DFT results

With r2SCAN, we obtain for La₃Mn₄Si₄ (No. 217) a La 5d PDOS at EF (states/eV/La atom) of 0.39, a La 4f PDOS at EF (states/eV/La atom) of 0.079, a Mn 3d PDOS at EF (states/eV/Mn atom) of 0.53 and a Si 3p PDOS at EF (states/eV/Si atom) of 0.27. With r2SCAN, we obtain for double perovskite Ba₂LuReO₆ a Ba 5d PDOS at EF (states/eV/Ba atom) of 0.078, a Lu 5d PDOS at EF (states/eV/Lu atom) of 0.086, a Lu 4f PDOS at EF (states/eV/Lu atom) of 0.015, a Re 5d PDOS at EF (states/eV/Re atom) of 2.43 and an O 2p PDOS at EF (states/eV/O atom) of 0.24. With r2SCAN, we obtain for Ca₃Au₉In₂ (No. 71) a Ca 3d PDOS at EF (states/eV/Ca atom) of 0.25, an Au 5d PDOS at EF (states/eV/Au atom) of 0.058, an In 5s PDOS at EF (states/eV/In atom) of 0.091 and an In 5p PDOS at EF (states/eV/In atom) of 0.49. Calculations on V3FeRu4 (R-3m) with r2SCAN yield a V 3d PDOS at EF (states/eV/V atom) of 1.05, a Fe 3d PDOS at EF (states/eV/Fe atom) of 1.16 and a Ru 4d PDOS at EF (states/eV/Ru atom) of 0.35.